Q: What does r2SCAN meta-GGA give for Gd4N2S3 (C2/m)?
A: The shear modulus μ is 44 GPa and the tensile modulus is 112 GPa.

Q: What does r²SCAN+U give for Ni2O3 (R-3c)?
A: The shear modulus μ is 81 GPa and the tensile modulus is 214 GPa.

Q: What does r²SCAN+rVV10 give for PrSn3 (Pm-3m)?
A: The shear modulus μ is 25 GPa and the tensile modulus is 66 GPa.

Q: What does r2SCAN meta-GGA give for Ni$_3$Ca$_5$ (I4/mcm)?
A: The shear modulus μ is 17 GPa and the tensile modulus is 44 GPa.

Task: estimate the r2SCAN meta-GGA result for GaRh$_4$Ge$_3$ (R3).
Answer: shear modulus μ 59 GPa and tensile modulus 156 GPa

Q: What does r2SCAN meta-GGA give for Ag2CrO4 (Pnma)?
A: The shear modulus μ is 11 GPa and the tensile modulus is 31 GPa.

Q: What does r2SCAN meta-GGA give for In$_5$Se (C2/m)?
A: The shear modulus μ is 13 GPa and the tensile modulus is 35 GPa.

Q: What does r2SCAN meta-GGA give for Al$_3$FeMn$_2$ (C2/m)?
A: The shear modulus μ is 66 GPa and the tensile modulus is 166 GPa.

Task: estimate the r²SCAN+rVV10 result for TlNa$_2$Sb$_4$ (Pbam).
Answer: shear modulus μ 12 GPa and tensile modulus 30 GPa

Q: What does r2SCAN meta-GGA give for Cu24Sn3RuW4S32 (I-42m)?
A: The shear modulus μ is 26 GPa and the tensile modulus is 70 GPa.

Q: What does r2SCAN meta-GGA give for PmAg2Cd (Fm-3m)?
A: The shear modulus μ is 7 GPa and the tensile modulus is 21 GPa.

Task: estimate the r2SCAN meta-GGA result for Ga$_5$Co$_6$Fe (Cmmm).
Answer: shear modulus μ 95 GPa and tensile modulus 243 GPa

Q: What does r2SCAN meta-GGA give for WAl$_{16}$Ga$_8$In$_7$O$_{48}$ (C2)?
A: The shear modulus μ is 66 GPa and the tensile modulus is 169 GPa.

Q: What does r2SCAN meta-GGA give for Sn$_8$Fe$_7$ZnCu$_{16}$Se$_{32}$ (I-42m)?
A: The shear modulus μ is 25 GPa and the tensile modulus is 66 GPa.

Q: What does r2SCAN meta-GGA give for Cu$_2$Ni$_7$ (P-3m1)?
A: The shear modulus μ is 94 GPa and the tensile modulus is 244 GPa.

Task: estimate the r2SCAN meta-GGA result for ZnRhSr$_2$ (P2$_1$/m).
Answer: shear modulus μ 18 GPa and tensile modulus 46 GPa